Formula, Symmetry, System, Functional, Remark, Result
gas-phase dissociative ionization e⁻ + IrMeCl3 → IrMeCl2 + Cl⁺ + 2 e⁻, -, -, r2SCAN-D4//ωB97X-D3(BJ), not checked against measurements, 0 K thermochemical threshold energy 15.58 eV
α-gallium sesquioxide, R-3c, "Hf substituting for Ga, charge +1, no free-carrier scattering, 1e20 defects/cm³, averaged over directions", r2SCAN + T-matrix and Boltzmann transport, this method missed its lab check on dopants that give free carriers; the defect's scattering is probably a little low, κ_lat at 300 K with boundary scattering (L = 20 nm) 5.40 W m-1 K-1; κ_lat at 300 K with boundary scattering (L = 100 nm) 7.96 W m-1 K-1; κ_lat at 300 K with boundary scattering (L = 1000 nm) 11.5 W m-1 K-1
a-InGaO (In:Ga = 2:1), -, "O atom (bonded to 3 In and 1 Ga; 3.00 Å from the defect) at interstitial H (charge -1; as a hydroxyl; nearest metals Ga at 2.3 Å, In at 2.6 Å, Ga at 2.7 Å, In at 3.0 Å and Ga at 3.5 Å)", r²SCAN, "such values missed their lab check; a learned potential made the glass; it may ionize in a larger cell; metals trap two of the electrons, and in HSE06 such forms are almost never as stable as charge +1; includes a lasting rearrangement of the glass", ¹⁷O quadrupole coupling constant (C_Q) 1.45 MHz; asymmetry parameter η of the electric field gradient tensor 0.84
hexagonal Ta2V3Si, P6_3/mmc, r2SCAN structure, HSE06, -, "product of bulk resistivity and electron mean free path for current along a, with constant mean free path 17.8 ×10⁻¹⁶ Ω m²; ρλ along the c axis at constant λ 9.69 ×10⁻¹⁶ Ω m²; resistivity-mean free path product ρλ in the constant-λ approximation (from the orientationally averaged conductivity) 13.9 ×10⁻¹⁶ Ω m²"
Hf in place of Zr at the 180° domain wall on (010) in polar orthorhombic (Pca21) Hf0.5Zr0.5O2, -, "with the tetragonal pattern kept and the polar layers in register, cations ordered in planes that alternate along c, charge 0, defect at (0.5, 0, 0.5) of the non-polar parent's cell, one defect per 53 Å² of wall", HSE06 on r2SCAN+rVV10 geometries, not checked against measurements, "defect–wall interaction energy, with attraction counted as positive -0.002 eV; energy difference between the two domains (absolute value) 0.002 eV"
"H-covered Si(110) surface, apart from the reacting sites", -, "reaction GeH3C4H9(g) → GeH2C4H9* + H* (dissociative adsorption) at two bonded surface atoms (bare Si and bare Si), 1.25 nm² cell", transition-state theory on HSE06-D3(BJ)//r2SCAN+rVV10 with a ωB97M-V cluster correction, r2SCAN+rVV10 missed its lab check on barriers, "lg(k/s⁻¹), adsorbed state → TS, at 400 °C 7.4; lg(k/s⁻¹), adsorbed state → TS, at 600 °C 8.7; lg(k/s⁻¹), adsorbed state → TS, at 800 °C 9.5; lg(k/s⁻¹), adsorbed state → TS, at 1000 °C 10.0"
4H-carborundum, P6_3mc, "complex of B substituting for C and interstitial O, in its lowest form at each charge", HSE06, not checked against measurements, "relaxation volume at charge +2, Fermi level at the top of the valence band 11.7 Å^3; ΔV_rel (q = +2, E_F = E_C) 12.4 Å^3; rate of change of the formation energy with equibiaxial tensile strain in (001), charge +2, Fermi level at the top of the valence band -414 meV/%; minimum ∂E_form/∂ε over orientations, uniaxial tension along [100] with lateral relaxation, charge state +2, Fermi level at E_v -192 meV/%; formation energy change per unit tensile strain under [100] uniaxial stress, highest value over orientations, q = +2, E_F at the valence band maximum -107 meV/%"
the gas-phase reaction Ta(OEt)5 + NH3 → Ta(NH2)(OEt)4 + EtOH, -, -, PBE0-D3(BJ), not checked against measurements, ΔH_rxn at 298 K 46.7 kJ/mol; molar reaction entropy Δ_rS_m at 298 K and 1 bar 29 J/(mol K)
amorphous InGaZnO_x (In/Ga/Zn molar ratio 5/1/6), -, "Zn atom (neighbours O at 1.87, 1.97 and 2.03 Å; H at 1.63 Å; nearest metal Zn at 2.60 Å; 1.63 Å from the defect) at an O vacancy holding one H (charge -1; as H on metal; the missing O was bonded to 2 In and 2 Zn; nearest metals Zn at 2.0 Å, Zn at 2.1 Å, In at 2.1 Å, In at 2.3 Å and In at 3.7 Å)", LAK on r2SCAN geometries, "such values missed their lab check; a learned potential made the glass; metals trap two of the electrons, and in HSE06 such forms are almost never as stable as charge +1; includes a lasting rearrangement of the glass", electric quadrupole interaction constant C_Q(⁶⁷Zn) -19.6 MHz; asymmetry parameter η of the electric field gradient tensor 0.67
gas-phase dissociation GeMe2(OMe)2⁺ → GeMe(OMe)2⁺ + CH3, -, -, ωB97M-V//ωB97X-D3(BJ), not checked against measurements, ΔE of dissociation at 0 K 1.02 eV
gas-phase reaction YCp3(AsH3) → YCp3 + AsH3, -, -, ωB97M(2)//PBE0-D3(BJ), not checked against measurements, bond dissociation energy at 298 K (as an enthalpy) 41.4 kJ/mol
the gas-phase reaction ZrI3 → ZrI2 + I, -, -, ωB97M(2)//PBE0-D3(BJ), not checked against measurements; a ground state's spin is unsure, Δ_rH(298 K) 361.0 kJ/mol
layered hexagonal (held flat) Zn0.67Mg0.33O with Y on 4.17% of the cation sites and compensating vacancies on 2.08% of the cation sites, -, "stress-free, one quasi-random Zn29Mg16Y2O48 cell", r²SCAN, not checked against measurements, a-axis length 3.471 Å; c-axis lattice parameter 4.372 Å
a free-standing (001) film of 6 cation layers cut from tetragonal (P42/nmc) Hf0.5Zr0.5O2, -, "indexed on a 3.6 × 3.6 × 5.2 Å cell, Hf and Zr in alternate planes, with 1 × (O added as a peroxide) on each face per 26 Å² cell", r2SCAN+rVV10, not checked against measurements, "effective coordination number in cation layer 1 from the surface, averaged over both faces 5.8; effective coordination number in cation layer 2 from the surface, averaged over both faces 6.2; effective coordination number in cation layer 3 from the surface, averaged over both faces 6.4"
zinc-blende AlAs, F-43m, "F on As's site, charge +2, F relaxed off the site", r²SCAN, -, F displacement from the ideal lattice site 0.94 Å
amorphous InGaZnO_x (In/Ga/Zn molar ratio 2/1/3), -, "O atom (neighbours Ga at 1.79 Å (which has 4 O), In at 2.13 Å (5 O), In at 2.17 Å (4 O); 2.68 Å from the defect) at an O vacancy (charge 0; the missing O was bonded to 1 In, 2 Ga and 1 Zn; nearest metals Ga at 1.5 Å, In at 1.9 Å, Zn at 2.0 Å, Ga at 2.4 Å and In at 3.2 Å)", LAK on r2SCAN geometries, such values missed their lab check; a learned potential made the glass, ¹⁷O quadrupole coupling constant (C_Q) 4.69 MHz; asymmetry parameter η of the electric field gradient tensor 0.67